Simulation summary

## trigonal BaAl<sub>2</sub>Ti<sub>2</sub>O<sub>8</sub> (P-3)
rigid-ion Morse (force field) results
volume per atom: 16.0 Å³ per atom